A surface Ru atom (bonded to 9 Ru, and to 2 C and N of the adsorbate; 0.1 Å below the adsorbate-free surface's top heavy atom) beside intact adsorbed benzotriazole on bare Ru(0001) surface (coverage = 0.99/nm2) was studied in PBEsol ΔSCF on r²SCAN+rVV10 geometries (remark: its lab check passed, but had no case like this), where its ruthenium 3d5/2 electron binding energy below the Fermi level after calibration against a single experimental peak equals 279.66 eV and its Ru 3d5/2 binding energy shift relative to the substrate peak equals -0.33 eV.

The O atom (of those within 4 Å) whose 1s level changes most at interstitial H (charge -1) in low-density non-crystalline InGaZnO₄ (mass density 5.53 g/cm³) was studied in LAK ΔSCF on r²SCAN geometries (remark: not checked against measurements; a learned potential made the glass; without the cell's charged background, about 0.2 eV higher per unit of positive charge; some sites include a lasting rearrangement of the glass; most sites probably have a lower form), where its avg. ΔBE(O 1s) (31 sites, vs. mean O BE of the defect-free film) equals -0.42 eV, its lowest of 31 site-resolved oxygen 1s binding-energy shifts, with the oxygen mean in the defect-free film taken as zero equals -1.12 eV, its ΔBE(O 1s) relative to the O mean in the defect-free film (max of 31 sites) equals 0.17 eV, its mean O 1s binding-energy shift of the 3 sites coordinated by 1 Ga and 2 Zn, referenced to the mean for O in the defect-free film equals -0.40 eV, its mean O 1s binding-energy shift of the 4 sites coordinated by 2 In and 1 Ga, referenced to the mean for O in the defect-free film equals -0.47 eV and its O 1s XPS binding-energy shift from the element's average in the defect-free film (mean over the 4 sites with a bonding environment of 2 In, 1 Ga and 1 Zn) equals -0.05 eV.

Within PBEsol on r²SCAN+rVV10 geometries, a free-standing (111) film of 5 cation layers cut from rhombohedral (R3) HfO2 (indexed on a 5.1 × 5.1 × 5.1 Å cell, with 1 × (F⁻ added on the positive face and O replaced by F on the negative face) per 44 Å² cell) (remark: not checked against measurements; it may have no barrier to the lower form; only metastable) is found to have a surface formation energy (mean of both faces, relative to the crystal and free HF and H2O at 0 K) of 0.55 J/m², a relative energy (references: monoclinic P21/c bulk, free HF and free H₂O, 0 K) of 342.9 meV per cation and a difference in vacuum energy level, positively poled face minus negatively poled face of 0.50 eV.

Within optB88-vdW//rev-vdW-DF2, the dissociation of adsorbed SiClOH into adsorbed SiOH and adsorbed Cl on the Ru/Si-terminated (110) surface of CsCl-type RuSi (remark: not checked against measurements) is found to have a reaction energy relative to isolated adsorbed species, without coadsorbate interactions of 0.51 eV.

gaseous PbS2 (name: lead disulfide) was studied in binary-encounter-Bethe (BEB) theory on Hartree-Fock orbitals with an ωB97M-V threshold (remark: not checked against measurements; too low, as an outer core shell is left out), where its total EI cross section (70 eV) equals 11.4 Å², its total EI cross section (100 eV) equals 10.4 Å², its total EI cross section (200 eV) equals 7.55 Å², its total EI cross section (500 eV) equals 4.13 Å² and its total EI cross section (1000 eV) equals 2.43 Å².

Within r²SCAN+rVV10, layered hexagonal (held flat) Al0.67Sc0.33N with La on 8.33% of the cation sites (stress-free, one quasi-random Al28Sc16La4N48 cell) (remark: not checked against measurements) is found to have an a lattice parameter of 3.525 Å and a c-axis length of 4.396 Å.

the reaction Ta(N(CH3)2)4(NH2)* → Ta(HN(CH3)2)(N(CH3)2)3(NH)* on N-terminated ε-TaN(10-11) was studied in RPBE//rev-vdW-DF2, where its activation energy from the adsorbed reactant equals 0.98 eV.

Within r²SCAN+rVV10, the reaction hexyne → C6H9* + H* (by C-H scission; hexyne = 3-hexyne) on amorphous WO₃, OH coverage 4.1 nm⁻² (native WOx model) (slab cell with a surface area of 1.46 nm²) (remark: this method missed its lab check on barriers; a lower path may exist; a spin crossing wasn't calculated; its electronic state is in doubt; one patch of a glass that a learned potential made) is found to have a transition-state energy relative to the adsorbed state of 2.00 eV and an apparent barrier (transition state vs. separated reactants) of 1.09 eV.

Intact adsorbed AlEt3 on Al₂O₃ (amorphous, 7.2 surface F per nm²) (coverage = 0.90/nm2) was studied in r²SCAN on r²SCAN+rVV10 geometries (remark: one small patch, and a learned potential made the glass; the surface is metastable, as it has a lower form; partly dissociated, with a bond stretched by over 18%; a bond of the surface opens), where its adsorption-induced vacuum level shift ΔE_vac (relative to the surface without adsorbate) equals -0.83 eV.

The O_C defect in 4H-silicon carbide (4H structure, neutral O_C(h), off-center configuration) was studied in DFT-r2SCAN, where its off-center displacement of O equals 0.73 Å.

Within DFT-HSE06, the Si_Y defect in cubic yttria in Ia3̄, #206 (ground-state configuration in each charge state) (remark: not checked against measurements) is found to have a lowest of the three principal elastic dipole components, charge -1, Fermi level pinned to the VBM (positive = lattice dilation) of -7.0 eV, a median eigenvalue of Pij for q = -1 and EF = Ev (positive = lattice expansion) of -3.8 eV and a P_max(q = -1, EF = E_VBM), largest eigenvalue of the elastic dipole tensor (positive = expansion) of 10.4 eV.

Within DFT-r2SCAN, B migration by the interstitial mechanism in cubic Sc2O3 in Ia-3 (path: the lowest for long-range travel, charge +3) (remark: not checked against measurements) is found to have a barrier height for migration of 2.24 eV.

Within PBEsol (partly with r²SCAN force constants) + T-matrix and Boltzmann transport, P on O's site in wurtzite BeO in P63mc (neutral, 1 unpaired electron, 1e20 defects/cm³, averaged over directions) (remark: the same calculation in r2SCAN missed its lab check; leaves out scattering by the defect's spin or reorientation; the change in the bonds probably reaches beyond the atoms calculated; from a small supercell, whose images affect the defect strongly; rough, as an atom is too loosely held to be harmonic) is found to have a lattice contribution to thermal conductivity at room temperature including boundary scattering with Lb = 20 nm of 39.8 W/(m·K), a lattice contribution to thermal conductivity at room temperature including boundary scattering with Lb = 100 nm of 77.4 W/(m·K) and a lattice contribution to thermal conductivity at room temperature including boundary scattering with Lb = 1000 nm of 109 W/(m·K).

Within DFT (LDA), an antiparallel-stacked ZrSe₂ bilayer in the AbC AcB configuration (under a normal load of 4 GPa, stacking sequence read from the bottom, uppercase = anion) (remark: not checked against measurements) is found to have a VBM relative to the vacuum level above of -5.553 eV and a conduction-band minimum (CBM) measured from the upper-surface vacuum level of -5.385 eV.

Within B2GP-PLYP-D3(BJ)//ωB97X-D3(BJ), the gas-phase ion-pair formation e⁻ + ZrCp → Zr⁺ + Cp⁻ + e⁻ (remark: not checked against measurements; a ground state's spin is unsure; an atom's spin-orbit lowering may be too small) is found to have a thermochemical threshold at 0 K of 8.78 eV.

An In atom (bonded to 5 O; to 6 O without the defect; 2.31 Å from the defect) at an O vacancy (charge +2; the missing O was bonded to 2 In, 1 Ga and 1 Zn; nearest metals Zn at 1.9 Å, In at 2.3 Å, In at 2.5 Å, Ga at 2.5 Å and Ga at 3.6 Å) in amorphous In-Ga-Zn oxide (In:Ga:Zn = 10:1:1) was studied in DFT-r2SCAN (remark: not checked against measurements; a learned potential made the glass; without the cell's charged background, about 0.2 eV higher per unit of positive charge; with the core hole its sign may differ), where its initial-state ΔBE(In 1s) vs. the In mean in the defect-free film equals 0.74 eV and its defect-induced initial-state shift in the In 1s binding energy of the same atom equals 0.56 eV.

Within rev-vdW-DF2 with spin-orbit coupling, a 5-layer stack of WS2 in AbA BcB AbA BaB CbC stacking (sites lettered from the bottom, anions in capitals) (remark: not checked against measurements) is found to have a conduction-band minimum (CBM) located 0.53 of the way from Γ to K, measured from the upper-surface vacuum level of -4.291 eV, a layer 1 contribution to the CBM (layers counted from the bottom) of 3 %, a layer 2 contribution to the CBM (layers counted from the bottom) of 7 %, a layer 3 contribution to the CBM (layers counted from the bottom) of 19 %, a layer 4 contribution to the CBM (layers counted from the bottom) of 39 % and a layer 5 contribution to the CBM (layers counted from the bottom) of 33 %.

Within B2GP-PLYP-D3(BJ)//ωB97X-D3(BJ), the gas-phase dissociative electron attachment e⁻ + AsH2(OEt) → AsH(OEt)⁻ + H (remark: not checked against measurements) is found to have a thermochemical threshold at 0 K of 1.93 eV.

Within PBE0-D3(BJ)//ωB97X-D3(BJ), gaseous GaCl(NMe2)2 (name: chlorobis(dimethylamido)gallium) is found to have a vertical ionization energy of 7.70 eV.

Cu_Mo in Mo(111) (site depth 0.7 Å) was studied in RPBE on rescaled rev-vdW-DF2 geometries (remark: the same calculation in rev-vdW-DF2 missed its lab check on pure metals), where its substitutional formation energy E_form (Cu supplied by solid copper, Mo removed to solid molybdenum) equals 0.32 eV.

the electron-induced dipolar dissociation of gaseous TaCl₅(AsH₃) into Cl⁻ and TaCl₄(AsH₃)⁺ was studied in r²SCAN-D4//ωB97X-D3(BJ) (remark: not checked against measurements), where its thermochemical threshold at 0 K equals 6.91 eV.

polar orthorhombic (Pca21) ZrO2 with Al on 6.25% of the cation sites and compensating vacancies on 1.56% of the O sites ((001) film at -3% biaxial strain, one quasi-random Zr30Al2O63 cell, uniform polarization reversal with oxygen crossing the cation planes, through Pbcm) was studied in DFT (LDA) (remark: the same calculation in r2SCAN+rVV10 missed its lab check; real films switch at far lower fields), where its intrinsic coercive field for forward switching, from the steepest slope of the energy path equals 14.7 MV/cm and its intrinsic coercive field from max. dE/dP along the path, backward switching equals 11.4 MV/cm.

substitutional Cr on the N site (Cr_N) in freestanding monolayer h-BN was studied in rev-vdW-DF2, where its equilibrium charge state at midgap equals 0.00 e.

Within r²SCAN+rVV10, single Y atom on suspended monolayer h-BN with a six-atom nanopore (one ring missing) (remark: not checked against measurements; the atom falls into the opening, which then holds it; leaving the opening costs more) is found to have a through-sheet diffusion barrier from where the atom lands of 0.00 eV.

The etch step (*O)SiF3 + *Si-F → *O-*Si + SiF4(g) (SiF4 leaving, with a neighbour's F; once the site has reacted with 2 HF) on SiO₂(101) (α-cristobalite) with 4.9 F nm⁻² (A = 1.63 nm² per surface cell) was studied in HSE06-D3(BJ)//r²SCAN+rVV10 (remark: r2SCAN+rVV10 missed its lab check on desorption), where its E_rxn to the isolated products equals 2.90 eV and its desorption energy of the volatile product equals 0.29 eV.

the reaction AlCl3* → AlCl2* + Cl* on Al-terminated Al3Ti(110) was studied in harmonic transition-state theory on rev-vdW-DF2 (remark: this method missed its lab check on barriers), where its log10 kf(200 °C) in s⁻¹ equals 10.2, its log10 kf(300 °C) in s⁻¹ equals 10.7, its log10 kf(400 °C) in s⁻¹ equals 11.0, its log10(k_rev/s⁻¹) at 300 °C, per site at unit coverages equals 11.9 and its log10 of the reactive sticking probability at 300 °C equals 0.0.

Within transition-state theory on RPBE//r²SCAN+rVV10, the reaction In(CH3)3(g) + H* → In(CH3)2* + CH4(g) (exchange with a surface group; the molecule's C atom bonds to the surface group's H atom, and the rest of the molecule stays on the surface) at a surface N adatom on InN(0001)-2×2, N adatom structure, H-covered (lateral cell area of 1.30 nm²) (remark: not checked against measurements) is found to have a lg(r/s⁻¹) per free surface site, gas → TS, 1 Torr, 400 °C of -9.5, a lg(r/s⁻¹) per free surface site, gas → TS, 1 Torr, 550 °C of -7.6 and a lg(r/s⁻¹) per free surface site, gas → TS, 1 Torr, 700 °C of -6.3.

Within LC-ωPBE-D3(BJ)/SMD//B3LYP-D4, Ga-P bond breaking by HF(aq) in GaP modeled as a Ga(OH)₂(H₂O)-PH₂ cluster (pathway with the entering group first bound to the metal, at 1 M etchant with 2 more explicit waters) (remark: this method missed its lab check; includes the metal's uptake of water; the metal may hold too few waters) is found to have a ΔG(separated reactants → reactant complex) at 25 °C of -7.7 kJ mol⁻¹, a Gibbs energy of the first transition state relative to the separated reactants (Ga-F forms, Ga-O breaks and 2 H transfers, 25 °C) of 31.9 kJ/mol, a Gibbs free energy at 25 °C of intermediate Int1 (after the metal binds a new ligand other than water, before bond cleavage) referenced to the infinitely separated reactants of -21.1 kJ mol⁻¹, a G(TS2) − G(separated reactants) for H transfer at 25 °C of 32.9 kJ mol⁻¹, a free energy of intermediate 2, with the bond unbroken and a new non-aqua ligand on the metal centre, relative to the isolated reactants at 25 °C of -11.8 kJ mol⁻¹ and a relative free energy of the product complex (PC) at 25 °C, with the sum of the isolated reactants set to zero of -28.2 kJ mol⁻¹.

gaseous MoF4Cl (name: chlorotetrafluoromolybdenum) was studied in PBE0-D3(BJ)//ωB97X-D3(BJ) (remark: not checked against measurements), where its vertical ionization energy equals 10.09 eV, its adiabatic ionization energy (AIE) equals 9.76 eV, its VEA equals 2.60 eV, its adiabatic electron affinity EA_ad equals 3.50 eV and its vertical detachment energy of the anion equals 4.04 eV.

Within r²SCAN on r²SCAN+rVV10 geometries, a C atom (in C5H5Mg; bonded to H, 2 C and Mg; one of 5 alike) of reacted MgCp2 (split into C5H5Mg (on Rh) and C5H5 (on Rh)) on bare Rh(111) (coverage 1.01 per nm²) (remark: other products may be lower; a charge-transfer final state, so the main line may lie higher) is found to have a Bader charge on core-ionised C, counting the hole's positive charge of -1.29 e and a ΔN_Bader of the adsorbate (core-hole state minus ground state, overestimates charge transfer) of 0.55.

Within RPBE//rev-vdW-DF2, the elementary step WOF₄* + * → WF₄* + O* on W(110) is found to have an activation energy from the adsorbed reactant of 0.20 eV and an apparent activation barrier, referenced to the gas-phase reactant of -1.25 eV.

Within B3LYP-D4/C-PCM, the first transition state in the aqueous cleavage of the Si-O bond of Si(OH)2-O in the ring Si(OH)2O(SiH2O)3 (a cluster model of SiO2) by OH⁻ (3 further explicit waters, etchant at 1 mol/L, associative path; at this point: Si-O forms and H transfer) is found to have a Si–O distance to the leaving group of 1.644 Å, a magnitude of the imaginary frequency ν‡ of 188 cm⁻¹, a forming Si–O bond distance of 2.408 Å and an attack angle relative to the bond to the leaving group of 83 °.